Calculated properties

indium orthovanadate (Cmcm, no. 63) by PBE0 => calculated band gap 5.41 eV
RbLi₂ScAs₂ (P-3m1, no. 164), fixed RbLi₂ScSb₂ cell by PBEsol => calculated band gap 0.64 eV
Y₂NbVO₈ (I-4m2, no. 119) by PBEsol => calculated band gap 3.34 eV
AuAg (Pmma) by HSE06 => calculated band gap 0.00 eV
LaAlTe₂ (Pm, no. 6), ε_[001] = -3.6%, uniaxial by evGW@r²SCAN => calculated band gap 0.82 eV
AuIn₂Ga (R3m, no. 160) by r²SCAN => calculated band gap 0.00 eV
CaMgAu₂Sn (F222, no. 22) by HSE06 => calculated band gap 0.00 eV
K2Pt3Te4 (Fmmm) by r²SCAN => calculated band gap 0.81 eV